Calculated properties

Boltzmann equation in r²SCAN predicts that Tl₂CuCdScTe₄ (Cm) has an orientation-averaged phonon thermal conductivity at 300 K from r²SCAN Boltzmann transport calculations of 0.33 W/mK, a smallest principal value of the lattice thermal conductivity tensor at 300 K from the Boltzmann transport equation with r²SCAN of 0.22 W/mK, a highest-to-lowest directional ratio of lattice thermal conductivity κl at 300 K obtained by solving the BTE with r2SCAN force constants of 2.40, an average phonon broadening relative to mode frequency at 300 K from the BTE with the r2SCAN functional of 6.39 % and an off-diagonal share of the lattice thermal conductivity at 300 K from r2SCAN Boltzmann transport of 29.63 %.
Boltzmann equation in r²SCAN predicts that NaCu₃TiSe₄ (P4̄3m) (temperature: 300) has an orientation-averaged phonon thermal conductivity at 300 K from r²SCAN Boltzmann transport calculations of 1.60 W/mK, a smallest principal value of the lattice thermal conductivity tensor at 300 K from the Boltzmann transport equation with r²SCAN of 1.60 W/mK, a highest-to-lowest directional ratio of lattice thermal conductivity κl at 300 K obtained by solving the BTE with r2SCAN force constants of 1.00, an average phonon broadening relative to mode frequency at 300 K from the BTE with the r2SCAN functional of 3.82 % and an off-diagonal share of the lattice thermal conductivity at 300 K from r2SCAN Boltzmann transport of 9.01 %.
Boltzmann equation in r²SCAN+rVV10 predicts that Be₃TeSe₂ (Cc) (temperature: 300, grain: 20) has an orientation-averaged phonon thermal conductivity at 300 K from r²SCAN Boltzmann transport calculations of 41.88 W/mK, a smallest principal value of the lattice thermal conductivity tensor at 300 K from the Boltzmann transport equation with r²SCAN of 38.77 W/mK, a highest-to-lowest directional ratio of lattice thermal conductivity κl at 300 K obtained by solving the BTE with r2SCAN force constants of 1.15, an average phonon broadening relative to mode frequency at 300 K from the BTE with the r2SCAN functional of 0.24 %, an off-diagonal share of the lattice thermal conductivity at 300 K from r2SCAN Boltzmann transport of 0.35 % and an orientationally averaged lattice contribution to the thermal conductivity for a crystallite size of 20 nm at 300 K (vdW-corrected r2SCAN) of 6.1 W/mK.
Boltzmann equation in r²SCAN predicts that Mg2W3O8 (P63mc) (temperature: 300) has an orientation-averaged phonon thermal conductivity at 300 K from r²SCAN Boltzmann transport calculations of 19.87 W/mK, a κ_lat along the lowest-conductivity axis (T = 300 K, r²SCAN) of 11.3 W/mK, a highest-to-lowest directional ratio of lattice thermal conductivity κl at 300 K obtained by solving the BTE with r2SCAN force constants of 2.13, an average phonon broadening relative to mode frequency at 300 K from the BTE with the r2SCAN functional of 0.71 % and an off-diagonal share of the lattice thermal conductivity at 300 K from r2SCAN Boltzmann transport of 1.24 %.
Boltzmann equation in r²SCAN+rVV10 predicts that Ag₂GeTe₃ (Cmc2₁) (temperature: 300) has an orientation-averaged phonon thermal conductivity at 300 K from r²SCAN Boltzmann transport calculations of 0.49 W/mK, a smallest principal value of the lattice thermal conductivity tensor at 300 K from the Boltzmann transport equation with r²SCAN of 0.47 W/mK, a highest-to-lowest directional ratio of lattice thermal conductivity κl at 300 K obtained by solving the BTE with r2SCAN force constants of 1.06, an average phonon broadening relative to mode frequency at 300 K from the BTE with the r2SCAN functional of 7.04 % and an off-diagonal share of the lattice thermal conductivity at 300 K from r2SCAN Boltzmann transport of 21.14 %.
Boltzmann equation in r²SCAN+rVV10 gives KCdInSe₃ (Cc) (temperature: 300) an orientation-averaged phonon thermal conductivity at 300 K from r²SCAN Boltzmann transport calculations of 0.48 W/mK, a smallest principal value of the lattice thermal conductivity tensor at 300 K from the Boltzmann transport equation with r²SCAN of 0.27 W/mK, a highest-to-lowest directional ratio of lattice thermal conductivity κl at 300 K obtained by solving the BTE with r2SCAN force constants of 2.17, an average frequency-normalised phonon broadening at 300 K from r2SCAN including dispersion interactions of 4.3 % and a coherence fraction κC/(κP + κC) at 300 K in vdW-corrected r2SCAN of 38 %.
Boltzmann equation in r²SCAN predicts that TlAgAl₂Si₂O₈ (R3) (temperature: 300) has an orientation-averaged phonon thermal conductivity at 300 K from r²SCAN Boltzmann transport calculations of 1.10 W/mK, a smallest principal value of the lattice thermal conductivity tensor at 300 K from the Boltzmann transport equation with r²SCAN of 1.10 W/mK, a highest-to-lowest directional ratio of lattice thermal conductivity κl at 300 K obtained by solving the BTE with r2SCAN force constants of 1.00, an average frequency-normalised phonon broadening at 300 K at the r2SCAN level of 4.2 % and an off-diagonal share of the lattice thermal conductivity at 300 K from r2SCAN Boltzmann transport of 46.39 %.
Boltzmann equation in r²SCAN+rVV10 predicts that Cs₄Si₄Te₃Se₇ (P2₁3) (temperature: 300) has an orientation-averaged phonon thermal conductivity at 300 K from r²SCAN Boltzmann transport calculations of 0.19 W/mK, a smallest principal value of the lattice thermal conductivity tensor at 300 K from the Boltzmann transport equation with r²SCAN of 0.19 W/mK, a highest-to-lowest directional ratio of lattice thermal conductivity κl at 300 K obtained by solving the BTE with r2SCAN force constants of 1.00 and an average frequency-normalised phonon broadening at 300 K from r2SCAN including dispersion interactions of 5.7 %.